DFT results

formula & symmetry & functional & plasma frequency ω$_p$ [eV] & root-mean-square Fermi velocity [×10⁵ m/s] & λ × ρ$_0$ [×10⁻¹⁶ Ω m²] & lowest plasma frequency ω$_p$ [eV] & maximum Drude plasma frequency [eV] & resistivity × MFP along the best axis [×10⁻¹⁶ Ω m²] \\
\hline
Mn3Rh4Cu & Pmmm & r²SCAN & 3.94 & 2.78 & 10.6 & 1.43 & 4.84 & 7.08 \\
K$_2$Cr$_3$As$_3$ & No. 38 & r²SCAN & 1.44 & 3.06 & 75.6 & 0.23 & 2.33 & 31.4 \\
La$_8$Ru$_3$Rh & No. 8 & r²SCAN & 1.69 & 2.30 & 42.5 & 1.42 & 1.90 & 36.9 \\
CaRh$_2$P$_2$ & No. 164 & r²SCAN & 5.26 & 5.88 & 11.1 & 3.30 & 6.01 & 9.00 \\
Sr2RhAu3In4 & P-4m2 & r²SCAN & 4.54 & 6.35 & 16.0 & 2.61 & 5.25 & 12.0 \\
SrMnRuGe$_2$ & No. 119 & r²SCAN & 3.52 & 4.80 & 19.7 & 3.09 & 3.72 & 16.8 \\
MgIn$_5$ & No. 12 & r²SCAN & 8.18 & 12.9 & 10.0 & 8.07 & 8.24 & 9.91 \\
ZnIn2 & I4/mcm & r²SCAN & 8.85 & 13.0 & 8.70 & 8.80 & 8.94 & 8.63 \\